Computed values

Task: estimate the r2SCAN+U+rVV10 result for the Cs1 Mo1 O7 Tc1(110) surface [#36] (remark: perhaps lowered by a distortion).
Answer: E_surf 0.38 J/m²

Q: What does DFT (r2SCAN) give for the Al1 Pt3(101) surface [#127]?
A: The E_surf is 1.84 J/m².

Task: estimate the DFT (r2SCAN) result for the Cu1 Hf1(001) surface [#63].
Answer: E_surf 2.00 J/m²

Q: What does DFT (r2SCAN) give for the Cr2 N7 V4(10-13) surface [#187]?
A: The E_surf is 2.61 J/m².

Q: What does DFT (r2SCAN) give for the (21-3) surface of Sn7Nb4O24 [P2/m]?
A: The E_surf is 1.40 J/m².

Task: estimate the DFT (r2SCAN) result for the (201) surface of YPtGe [Pnma].
Answer: E_surf 1.39 J/m²

Task: estimate the DFT (r2SCAN) result for the Al7 O12 Sc1(10-11) surface [#146].
Answer: E_surf 1.97 J/m²

Q: What does DFT (r2SCAN) give for the C7 W8(30-31) surface [#187]?
A: The E_surf is 3.47 J/m².